Computed values

crystal  case  theory  remark  result
RhCl(CO)* → RhCl* + CO* on Rh(111) precovered with 6.0 N atoms/nm²  in-plane cell area 1.01 nm²  harmonic transition-state theory on optB88-vdW//rev-vdW-DF2  the same calculation in rev-vdW-DF2 missed its lab check on clean surfaces' barriers; the layer has a lower arrangement that the search missed; the barrier may be too high, as the path starts above the reactants' lowest state; the layer rearranges into a higher form than its reference, and a lower one may exist  log10 of the forward rate constant in s⁻¹ (200 °C) 3.9; log10 of the forward rate constant in s⁻¹ (300 °C) 5.3; log10 of the forward rate constant in s⁻¹ (400 °C) 6.3; log10 of the backward rate constant in s⁻¹ (300 °C, per site at unit coverages) 4.8
CH$_3$NHC* → CH$_3$NC* + H* on Mo(110)  -  harmonic transition-state theory on optB88-vdW//rev-vdW-DF2  the same calculation in rev-vdW-DF2 missed its lab check on barriers  log10 of the forward rate constant in s⁻¹ (200 °C) 3.6; log10 of the forward rate constant in s⁻¹ (300 °C) 5.3; log10 of the forward rate constant in s⁻¹ (400 °C) 6.5; log10 of the backward rate constant in s⁻¹ (300 °C, per site at unit coverages) -2.0
the reaction CHOH* → COH* + H* on Si-terminated CoSi2(111)  -  harmonic transition-state theory on RPBE//rev-vdW-DF2  -  log10 of the forward rate constant in s⁻¹ (200 °C) 1.2; log10 of the forward rate constant in s⁻¹ (300 °C) 3.2; log10 of the forward rate constant in s⁻¹ (400 °C) 4.7; log10 of the backward rate constant in s⁻¹ (300 °C, per site at unit coverages) 5.2
reaction AlCpI* → Al(Cp)* + I* on Al/Ir-terminated IrAl(110)  -  harmonic transition-state theory on RPBE//rev-vdW-DF2  the saddle has no imaginary mode on a rigid slab; close to its periodic image, so may depend on the cell's size  log10 of the forward rate constant in s⁻¹ (200 °C) 2.0; log10 of the forward rate constant in s⁻¹ (300 °C) 3.8; log10 of the forward rate constant in s⁻¹ (400 °C) 5.0; log10 of the backward rate constant in s⁻¹ (300 °C, per site at unit coverages) -2.1
elementary step *WCl → *W + *Cl on W(110)  -  harmonic transition-state theory on optB88-vdW//rev-vdW-DF2  the same calculation in rev-vdW-DF2 missed its lab check on barriers  log10 of the forward rate constant in s⁻¹ (200 °C) 7.3; log10 of the forward rate constant in s⁻¹ (300 °C) 8.2; log10 of the forward rate constant in s⁻¹ (400 °C) 8.8; log10 of the backward rate constant in s⁻¹ (300 °C, per site at unit coverages) 9.0
reaction AlH(N(CH3)2)2* → Al(N(CH3)2)2* + H* on Al-terminated γ-TiAl(110)  -  harmonic transition-state theory on RPBE//rev-vdW-DF2  -  log10 of the forward rate constant in s⁻¹ (200 °C) 11.4; log10 of the forward rate constant in s⁻¹ (300 °C) 11.9; log10 of the forward rate constant in s⁻¹ (400 °C) 12.2; log10 of the backward rate constant in s⁻¹ (300 °C, per site at unit coverages) 8.5; log10 of the reaction probability per collision from the gas (300 °C) 0.0
conversion of adsorbed Ni(C$_2$H$_5$)Cl and adsorbed hydrogen into adsorbed NiCl and adsorbed C$_2$H$_6$ on Al/Ni-terminated NiAl(110)  -  harmonic transition-state theory on optB88-vdW//rev-vdW-DF2  the same calculation in rev-vdW-DF2 missed its lab check on barriers; the saddle is only one stage's, and another may be higher; DFT didn't follow the whole path  log10 of the forward rate constant in s⁻¹ (200 °C, per site at unit coverages) 9.0; log10 of the forward rate constant in s⁻¹ (300 °C, per site at unit coverages) 9.7; log10 of the forward rate constant in s⁻¹ (400 °C, per site at unit coverages) 10.2; log10 of the backward rate constant in s⁻¹ (300 °C, per site at unit coverages) 6.6
reaction TiBr4* + H* → TiBr3* + HBr* on Si/Ti-terminated C54-TiSi2(131) (axes a < b < c)  -  harmonic transition-state theory on r²SCAN+rVV10//rev-vdW-DF2  the same calculation in rev-vdW-DF2 missed its lab check on barriers; probably too high; only an estimate, as no saddle converged  log10 of the forward rate constant in s⁻¹ (200 °C, per site at unit coverages) 0.3; log10 of the forward rate constant in s⁻¹ (300 °C, per site at unit coverages) 2.8; log10 of the forward rate constant in s⁻¹ (400 °C, per site at unit coverages) 4.7; log10 of the backward rate constant in s⁻¹ (300 °C, per site at unit coverages) 13.1
decomposition of the PO adsorbate to O and P adatoms on cobalt (0001)  -  harmonic transition-state theory on RPBE//rev-vdW-DF2  -  log10 of the forward rate constant in s⁻¹ (200 °C) 3.1; log10 of the forward rate constant in s⁻¹ (300 °C) 4.7; log10 of the forward rate constant in s⁻¹ (400 °C) 5.9; log10 of the backward rate constant in s⁻¹ (300 °C, per site at unit coverages) 5.3
CH$_3$C(CH$_3$)(O)N* → CH$_3$C(CH$_3$)O* + N* on Cu(111)  -  harmonic transition-state theory on RPBE//rev-vdW-DF2  -  log10 of the forward rate constant in s⁻¹ (200 °C) 8.7; log10 of the forward rate constant in s⁻¹ (300 °C) 9.6; log10 of the forward rate constant in s⁻¹ (400 °C) 10.3; log10 of the backward rate constant in s⁻¹ (300 °C, per site at unit coverages) 9.3
the reaction CH3CO* + O* → CH2CO* + OH* on Ir(211)  -  harmonic transition-state theory on r²SCAN+rVV10//rev-vdW-DF2  the same calculation in rev-vdW-DF2 missed its lab check on barriers; the barrier may be too low, as DFT didn't follow the whole path  log10 of the forward rate constant in s⁻¹ (200 °C, per site at unit coverages) -5.1; log10 of the forward rate constant in s⁻¹ (300 °C, per site at unit coverages) -2.2; log10 of the forward rate constant in s⁻¹ (400 °C, per site at unit coverages) -0.2; log10 of the backward rate constant in s⁻¹ (300 °C, per site at unit coverages) 0.1
reaction Ni(EtCp)* + H* → Ni* + EtCpH* on Ni-terminated δ-Ni2Si(100) (axes b < a < c)  EtCpH: 1-ethylcyclopentadiene  harmonic transition-state theory on r²SCAN+rVV10//rev-vdW-DF2  the same calculation in rev-vdW-DF2 missed its lab check on barriers; the saddle is only one stage's, and another may be higher; DFT didn't follow the whole path  log10 of the forward rate constant in s⁻¹ (200 °C, per site at unit coverages) 3.6; log10 of the forward rate constant in s⁻¹ (300 °C, per site at unit coverages) 5.3; log10 of the forward rate constant in s⁻¹ (400 °C, per site at unit coverages) 6.5; log10 of the backward rate constant in s⁻¹ (300 °C, per site at unit coverages) 9.8
reaction Ru(C2H5)Cp(CO)2* → Ru(cyclo[CCHCHCHCH])(C2H5)(CO)2* + H* on Ru(10-15)  -  harmonic transition-state theory on r²SCAN+rVV10//rev-vdW-DF2  the same calculation in rev-vdW-DF2 missed its lab check on barriers  log10 of the forward rate constant in s⁻¹ (200 °C) 9.7; log10 of the forward rate constant in s⁻¹ (300 °C) 10.2; log10 of the forward rate constant in s⁻¹ (400 °C) 10.5; log10 of the backward rate constant in s⁻¹ (300 °C, per site at unit coverages) -7.3; log10 of the reaction probability per collision from the gas (300 °C) 0.0
decomposition of chemisorbed or physisorbed Si$_2$Cl$_6$ to surface-bound SiCl$_2$SiCl$_3$ and Cl on Co/Si-terminated CoSi(100)  -  harmonic transition-state theory on r²SCAN+rVV10//rev-vdW-DF2  the same calculation in rev-vdW-DF2 missed its lab check on barriers; the slab's lower magnetic state isn't used  log10 of the forward rate constant in s⁻¹ (200 °C) 10.7; log10 of the forward rate constant in s⁻¹ (300 °C) 11.1; log10 of the forward rate constant in s⁻¹ (400 °C) 11.4; log10 of the reaction probability per collision from the gas (300 °C) 0.0
the reaction Al(C2H5)3Cl* → Al(C2H5)3* + Cl* on Al/Co-terminated CoAl(110)  -  harmonic transition-state theory on RPBE//rev-vdW-DF2  -  log10 of the forward rate constant in s⁻¹ (200 °C) 11.5; log10 of the forward rate constant in s⁻¹ (300 °C) 11.7; log10 of the forward rate constant in s⁻¹ (400 °C) 11.8; log10 of the backward rate constant in s⁻¹ (300 °C, per site at unit coverages) 2.5
H–O bond scission of OH* to H* + O* over the Al termination of Al$_3$Ti(110)  -  harmonic transition-state theory on r²SCAN+rVV10//rev-vdW-DF2  the same calculation in rev-vdW-DF2 missed its lab check on barriers  log10 of the forward rate constant in s⁻¹ (200 °C) 7.7; log10 of the forward rate constant in s⁻¹ (300 °C) 8.6; log10 of the forward rate constant in s⁻¹ (400 °C) 9.2; log10 of the backward rate constant in s⁻¹ (300 °C, per site at unit coverages) 1.9
reaction Ta(N(CH3)2)2* → Ta(CH3NCH2)(N(CH3)2)* + H* on N-terminated ε-TaN(10-11)  -  harmonic transition-state theory on optB88-vdW//rev-vdW-DF2  the same calculation in rev-vdW-DF2 missed its lab check on barriers; the barrier may be too low, as DFT didn't follow the whole path  log10 of the forward rate constant in s⁻¹ (200 °C) 8.5; log10 of the forward rate constant in s⁻¹ (300 °C) 9.1; log10 of the forward rate constant in s⁻¹ (400 °C) 9.5; log10 of the backward rate constant in s⁻¹ (300 °C, per site at unit coverages) 0.6
SiHN(CH$_3$)$_2$* → SiN(CH$_3$)$_2$* + H* on the Si-terminated Mo$_5$Si$_3$(110) surface  -  harmonic transition-state theory on RPBE//rev-vdW-DF2  -  log10 of the forward rate constant in s⁻¹ (200 °C) 8.4; log10 of the forward rate constant in s⁻¹ (300 °C) 9.2; log10 of the forward rate constant in s⁻¹ (400 °C) 9.8; log10 of the backward rate constant in s⁻¹ (300 °C, per site at unit coverages) 5.6
the reaction AlHF* → AlF* + H* on Al/Rh-terminated RhAl(110)  -  harmonic transition-state theory on r²SCAN+rVV10//rev-vdW-DF2  the same calculation in rev-vdW-DF2 missed its lab check on barriers; a bond is so stretched that an adsorbate may be little more than its pieces  log10 of the forward rate constant in s⁻¹ (200 °C) 13.0; log10 of the forward rate constant in s⁻¹ (300 °C) 13.0; log10 of the forward rate constant in s⁻¹ (400 °C) 13.0
decomposition of chemisorbed or physisorbed CH$_3$C(CH$_3$)NH to surface-bound CH$_3$C(CH$_3$)N and H on N/Ti-terminated TiN(100)  -  harmonic transition-state theory on RPBE//rev-vdW-DF2  -  log10 of the forward rate constant in s⁻¹ (200 °C) 3.9; log10 of the forward rate constant in s⁻¹ (300 °C) 5.6; log10 of the forward rate constant in s⁻¹ (400 °C) 6.8; log10 of the backward rate constant in s⁻¹ (300 °C, per site at unit coverages) 7.6; log10 of the reaction probability per collision from the gas (300 °C) -9.5
reaction SiH* → H* + Si* on Si-terminated MnP-type RhSi(011) (axes b < a < c)  -  harmonic transition-state theory on optB88-vdW//rev-vdW-DF2  the same calculation in rev-vdW-DF2 missed its lab check on barriers  log10 of the forward rate constant in s⁻¹ (200 °C) 9.4; log10 of the forward rate constant in s⁻¹ (300 °C) 10.1; log10 of the forward rate constant in s⁻¹ (400 °C) 10.5; log10 of the backward rate constant in s⁻¹ (300 °C, per site at unit coverages) 7.7
reaction N2H4* → 2 NH2* on Mo/N-terminated β-Mo2N(001)  -  harmonic transition-state theory on rev-vdW-DF2  this method missed its lab check on barriers  log10 of the forward rate constant in s⁻¹ (200 °C) 11.4; log10 of the forward rate constant in s⁻¹ (300 °C) 11.8; log10 of the forward rate constant in s⁻¹ (400 °C) 12.1; log10 of the backward rate constant in s⁻¹ (300 °C, per site at unit coverages) -8.3; log10 of the reaction probability per collision from the gas (300 °C) 0.0
reaction SiN(C(CH3)(NCH(CH3)2))(CH(CH3)2)* → iPr-amd* + Si* on Ni/Si-terminated NiSi(111)  iPr-amd: N,N'-diisopropylacetamidinate  harmonic transition-state theory on r²SCAN+rVV10//rev-vdW-DF2  the same calculation in rev-vdW-DF2 missed its lab check on barriers; the barrier may be too low, as DFT didn't follow the whole path  log10 of the forward rate constant in s⁻¹ (200 °C) 2.6; log10 of the forward rate constant in s⁻¹ (300 °C) 4.4; log10 of the forward rate constant in s⁻¹ (400 °C) 5.7; log10 of the backward rate constant in s⁻¹ (300 °C, per site at unit coverages) 1.7
the reaction cyclo[C(CH2)CCHCHCH]* → cyclo[C(CH)CCHCHCH]* + H* on Si-terminated PtSi(011) (axes b < a < c)  -  harmonic transition-state theory on RPBE//rev-vdW-DF2  -  log10 of the forward rate constant in s⁻¹ (200 °C) 2.7; log10 of the forward rate constant in s⁻¹ (300 °C) 4.5; log10 of the forward rate constant in s⁻¹ (400 °C) 5.8; log10 of the backward rate constant in s⁻¹ (300 °C, per site at unit coverages) -0.1